DFT results

crystal	space group	case	theory	remark	result
monoclinic gallia	-	Se substitutional on O (Se<sub>O</sub>), charge 0, on the O site with 3 Ga at 1.84 to 1.94 Å, atom: O with 4 Ga at 1.89 to 2.11 Å, 2.9 Å from the defect	HSE06 ΔSCF on r²SCAN geometries	such values missed their lab check	O 1s core-level shift relative to the same site in the perfect crystal -0.29 eV; O 1s core-level shift with respect to the site-averaged pristine bulk value -0.19 eV
monoclinic HfO2(010) between W(110) electrodes with 5.6 more O per nm²	-	W atom (bonded to 1 O at 2.41 Å, 8 W at 2.57 to 3.22 Å and 1 Al at 2.69 Å; bonded to the added Al; in the electrode's outer plane) at Al on W's site (in the electrode's outer plane) in a stack	PBEsol ΔSCF on r²SCAN geometries	atoms' shifts narrowly missed their lab check; one small model of the interface	W 4f chemical shift relative to the same atom in the absence of the defect -0.25 eV; W 4f chemical shift due to initial-state effects, relative to the same atom in the defect-free system -0.21 eV; W 4f chemical shift due to final-state effects, relative to the same atom in the defect-free system -0.04 eV
α-cristobalite SiO<sub>2</sub>(101) surface with 4.9 NH<sub>2</sub> groups per nm²	-	C atom (in C9H24HfN3; bonded to 3 H and C; one of 3 alike) of the adsorbed product of the step N-H* + Hf(NEtMe)4 → N-Hf(NEtMe)3* + HNEtMe, adsorbed at a surface density of 0.61 × 10¹⁴ per cm²	PBEsol ΔSCF on r²SCAN+rVV10 geometries	not checked against measurements; one of several forms of this termination; the surface is metastable, as it has a lower form; the product may have lower forms	BE(C 1s) − BE(C 1s of C bonded to 3 H and one C in Hf(NEtMe)4 gas) -1.14 eV
Ge(100)-(2×1):H, one H per surface dimer atom	-	reaction Ge-H* + WF6 → Ge-WF5* + HF (ligand exchange on a hydrogen-ended surface), surface supercell of 1.28 nm²	transition-state theory on HSE06-D3(BJ)//r²SCAN+rVV10 with a ωB97M-V cluster correction	not checked against measurements	common logarithm of the barrier-crossing frequency per free site, in s⁻¹, from the gas at 1 Torr and 100 °C -18.2; common logarithm of the barrier-crossing frequency per free site, in s⁻¹, from the gas at 1 Torr and 200 °C -14.0; common logarithm of the barrier-crossing frequency per free site, in s⁻¹, from the gas at 1 Torr and 300 °C -11.2; common logarithm of the barrier-crossing frequency per free site, in s⁻¹, from the gas at 1 Torr and 400 °C -9.3; log k (base 10, s⁻¹) referenced to the adsorbed state, T = 100 °C -12.2; log k (base 10, s⁻¹) referenced to the adsorbed state, T = 200 °C -7.1
the gas-phase dissociation B(NH3) → B + NH3	-	-	ωB97M-V//ωB97X-D3(BJ)	not checked against measurements; the neutral has a lower form	bond dissociation energy at 0 K 0.54 eV
amorphous In-Ga-Zn-O (In:Ga:Zn = 5:1:3)	-	O atom (bonded to 2 In and 1 Zn; to 2 In and 2 Zn without the defect; 2.40 Å from the defect) at an O vacancy (charge +2; the missing O was bonded to 3 In and 1 Zn; nearest metals In at 2.3 Å, In at 2.3 Å, Zn at 2.6 Å, In at 2.6 Å and In at 3.7 Å)	r2SCAN	not checked against measurements; a learned potential made the glass; without the cell's charged background, about 0.2 eV higher per unit of positive charge; with the core hole its sign may differ	O 1s binding energy shift in the initial-state approximation, relative to the O mean in the pristine film 0.33 eV; ΔE<sub>B</sub>(O 1s, initial state) with respect to the same site in the defect-free cell 0.56 eV
the gas-phase reaction SiHMe(OEt)2 → Si(OEt)2 + CH4	-	-	CCSD(T)//PBE0-D3(BJ)	-	reaction enthalpy change, ΔH<sub>rxn</sub> (298 K) 129.0 kJ/mol
platinum dialuminide (PtAl<sub>2</sub>)	Fm-3m, No. 225	fluorine trapped by the aluminum vacancy, F with 2 Al neighbors, one Pt vacates its site to form the antisite Pt_Al	r²SCAN+rVV10 on rescaled r²SCAN geometries	not checked against measurements; a lower, broken-up form of the interstitial isn't counted	binding energy E<sub>b</sub> between the vacancy and the F interstitial (zero-point vibrations omitted, positive if binding is favourable) 1.05 eV; E<sub>b</sub>(F–vacancy) for interstitial F (positive = bound, incl. r²SCAN ZPE) 1.06 eV
wurtzite AlN with Y on 25% of the cation sites, with the dopants confined to every second basal plane	-	stress-free, Al36Y12N48 cell, single domain	r2SCAN	not checked against measurements	piezoelectric stress constant e33 1.39 C/m²; piezoelectric stress constant e31 -0.50 C/m²; piezoelectric stress constant e15 -0.49 C/m²; e<sub>31</sub>,eff of a substrate-clamped thin film -1.07 C/m²
amorphous In-Ga-Zn-O (In:Ga:Zn = 2:1:1)	-	O atom (bonded to 3 In and 1 Ga at 1.88 to 2.45 Å), quenched, defect-free, sample ID 3	LAK on r²SCAN geometries	such values missed their lab check; a learned potential made the glass	¹⁷O C_Q 2.55 MHz
the reaction CpH* → (Cp)* + H* on Mo/N-terminated β-Mo2N(001)	-	-	optB88-vdW//rev-vdW-DF2	the same calculation in rev-vdW-DF2 missed its lab check	activation energy (E<sub>a</sub>) relative to the adsorbed reactant state 1.15 eV; TS energy vs. gas-phase reactant -1.46 eV
pair of neutral O and Fe atoms in vacuum	-	lowest-lying state found, rV(r)/(Z_1Z_2) in atomic units	scalar-relativistic r²SCAN	not checked against measurements	Coulomb screening function at an internuclear distance of 0.4 Å 0.113; Coulomb screening function at an internuclear distance of 0.45 Å 0.0900; Coulomb screening function at an internuclear distance of 0.5 Å 0.0700; Coulomb screening function at an internuclear distance of 0.6 Å 0.0424; Coulomb screening function at an internuclear distance of 0.7 Å 0.0262; Coulomb screening function at an internuclear distance of 0.8 Å 0.0166
bond scission of adsorbed IrH(CO)<sub>2</sub> that gives Ir(CO)<sub>2</sub>* and H* on iridium (111)	-	-	r²SCAN+rVV10//rev-vdW-DF2	this method puts whole depositions too far uphill	reaction energy for separately adsorbed reactants and products 0.06 eV
clean Ru(0001) versus OH/NH-terminated β-Si<sub>3</sub>N<sub>4</sub>(0001) (6.0 and 6.0 nm⁻², respectively)	-	initial uptake of bis(ethylcyclopentadienyl)ruthenium after the inhibitor (dimethylamino)trimethylsilane (100 Pa; a layer with a one-molecule gap in each cell wherever it stays), at 10 Pa precursor	transition-state theory on rev-vdW-DF2//r²SCAN+rVV10 (no better than guessing on published processes)	this method missed its lab check on sticking probabilities; first steps on ideal surfaces, not a film's selectivity; the slab has a lower form; this approach missed its lab check on selectivity; uptake on Ru(0001) may be too high; uptake on hydroxylated Si3N4 is rough	log10 of the uptake rate on Ru(0001) over that on hydroxylated Si<sub>3</sub>N<sub>4</sub> at 150 °C 19.1; log10 of the uptake rate on Ru(0001) over that on hydroxylated Si<sub>3</sub>N<sub>4</sub> at 250 °C 15.2; log10 of the uptake rate on Ru(0001) over that on hydroxylated Si<sub>3</sub>N<sub>4</sub> at 350 °C 12.6
monoclinic HfO2	P21/c	vacancy of O, charge -1, spin 1/2, on the O site with 4 Hf at a mean 2.20 Å, about C1 symmetry, nucleus: Hf with 6 O at 2.08 to 2.26 Å, with the most spin	r²SCAN on HSE06 geometries	hardly checked against measurements for such a metal; the orbital term is left out, and may be large; the isotropic part lacks core polarization	A<sub>iso</sub>(¹⁷⁷Hf) -13.0 MHz; dipolar ¹⁷⁷Hf hyperfine coupling constant T (A∥ = a<sub>iso</sub> + 2T) 5.77 MHz
aqueous cleavage of the B-O bond of [B(OH)F2-OSiH3]⁻ (a cluster model of borosilicate glass) by acid hydrolysis with H3O⁺	-	3 additional explicit water molecules, 1 M etchant, dissociative pathway	PBE0-D3(BJ)/SMD//B3LYP-D4	this method missed its lab check; rough, as its top isn't a saddle	ΔG‡(25 °C, largest rise from reactants or any earlier minimum) 53.1 kJ/mol; per-bond log10 TST rate (rate in s⁻¹) for 1 M etchant at T = 25 °C 3.5